DFT results

crystal	space group	theory	result
CuGa4	Cmmm, orthorhombic	r2SCAN	Cu 3d orbital occupancy per atom 9.6; occupied Cu 3d band centre relative to E_F -3.90 eV; Ga 4s orbital occupancy per atom 1.1; occupied Ga 4s band centre relative to E_F -6.16 eV; Ga 4p orbital occupancy per atom 2.0; occupied Ga 4p band centre relative to E_F -3.71 eV
AlGe4Pt3Y2	P-4m2, tetragonal	r2SCAN	Pt–Ge nearest-neighbor distance 2.43 Å; Al–Ge nearest-neighbor distance 2.58 Å; Y–Ge nearest-neighbor distance 3.07 Å